Simulation summary

At the CCSD(T)//ωB97X-D3(BJ) level, the gas-phase ion-pair formation e⁻ + TaCl2(NMe2) → TaCl2⁻ + NMe2⁺ (rearranged) + e⁻ (remark: not checked against measurements; a ground state's spin is unsure) shows a thermodynamic threshold (T = 0 K) of 8.21 eV.
At the PBE0-D3(BJ)//ωB97X-D3(BJ) level, the gas-phase ion-pair formation e⁻ + Co(CO)2(NO)(thf) → Co(CO)2(thf)⁺ + NO⁻ + e⁻ (thf: tetrahydrofuran) (remark: not checked against measurements) shows a thermodynamic threshold (T = 0 K) of 7.39 eV.
According to ωB97M-V//ωB97X-D3(BJ), the gas-phase ion-pair formation e⁻ + Cu(nacnac)(CNMe) → Cu(nacnac)⁺ + CNMe⁻ (as loosely held pieces) + e⁻ (CNMe: methyl isocyanide, nacnac: N,N'-dimethyl-2,4-pentanediiminato) (remark: not checked against measurements) has a thermodynamic threshold (T = 0 K) of 8.24 eV.
According to ωB97M-V//ωB97X-D3(BJ), the gas-phase dissociative ionization e⁻ + Mn(EtCp)(OH) → Mn(EtCp)⁺ + OH + 2 e⁻ (remark: not checked against measurements) has a thermodynamic threshold (T = 0 K) of 10.71 eV.
At the r2SCAN-D4//ωB97X-D3(BJ) level, the gas-phase dissociative ionization e⁻ + SbMe2(NHtBu) → SbMe2 + NHtBu⁺ (rearranged) + 2 e⁻ (remark: not checked against measurements) shows a thermodynamic threshold (T = 0 K) of 7.36 eV.
According to r2SCAN-D4//ωB97X-D3(BJ), the gas-phase ion-pair formation e⁻ + W(NMe2) → W⁻ + NMe2⁺ (rearranged) + e⁻ (remark: not checked against measurements) has a thermodynamic threshold (T = 0 K) of 8.31 eV.
According to r2SCAN-D4//ωB97X-D3(BJ), the gas-phase dissociative ionization e⁻ + MoF5(hmds) → MoF4(hmds)⁺ + F + 2 e⁻ (hmds: bis(trimethylsilyl)amido) (remark: not checked against measurements) has a thermodynamic threshold (T = 0 K) of 11.01 eV.
At the PBE0-D3(BJ)//ωB97X-D3(BJ) level, the gas-phase dissociative electron attachment e⁻ + ZrCl3(dmae) → ZrCl3⁻ + dmae (dmae: 2-dimethylaminoethoxo) (remark: not checked against measurements; a ground state's spin is unsure) shows a thermodynamic threshold (T = 0 K) of 4.04 eV.
At the r2SCAN-D4//ωB97X-D3(BJ) level, the gas-phase dissociative electron attachment e⁻ + MgCp(SiMe3) → Mg(SiMe3) + Cp⁻ (remark: not checked against measurements) shows a thermodynamic threshold (T = 0 K) of 1.79 eV.
According to r2SCAN-D4//ωB97X-D3(BJ), the gas-phase dissociative ionization e⁻ + CoCp(C2Me2)(CO) → CoCp(C2Me2)⁺ + CO + 2 e⁻ (C2Me2: 2-butyne) (remark: not checked against measurements; the double hybrid and the other functionals disagree) has a thermodynamic threshold (T = 0 K) of 8.18 eV.
At the CCSD(T)//ωB97X-D3(BJ) level, the loss of H⁻ from MgH(NiPr2) on gas-phase electron attachment to leave neutral Mg(NiPr2) (remark: not checked against measurements) shows a thermodynamic threshold (T = 0 K) of 2.31 eV.
According to B2GP-PLYP-D3(BJ)//ωB97X-D3(BJ), the gas-phase dissociative ionization e⁻ + SiCl3(iPr-amd) → SiCl3⁺ + iPr-amd + 2 e⁻ (iPr-amd: N,N'-diisopropylacetamidinato) (remark: not checked against measurements) has a thermodynamic threshold (T = 0 K) of 12.23 eV.
According to CCSD(T)//ωB97X-D3(BJ), the gas-phase dissociative ionization e⁻ + GeCl3(OMe) → GeCl3⁺ + OCH3 + 2 e⁻ (remark: not checked against measurements) has a thermodynamic threshold (T = 0 K) of 12.26 eV.
At the r2SCAN-D4//ωB97X-D3(BJ) level, the gas-phase dissociative electron attachment e⁻ + SeMe(OSiMe3) → Se(OSiMe3) + CH3⁻ (remark: not checked against measurements) shows a thermodynamic threshold (T = 0 K) of 2.51 eV.
At the PBE0-D3(BJ)//ωB97X-D3(BJ) level, the gas-phase dissociative electron attachment e⁻ + MnCp(CO)2(OH2) → Mn(CO)2(OH2) + Cp⁻ (remark: not checked against measurements; the double hybrid and the other functionals disagree) shows a thermodynamic threshold (T = 0 K) of 1.81 eV.
At the ωB97M-V//ωB97X-D3(BJ) level, the gas-phase dissociative electron attachment e⁻ + MgCp(CF3) → Mg(CF3) + Cp⁻ (remark: not checked against measurements) shows a thermodynamic threshold (T = 0 K) of 1.88 eV.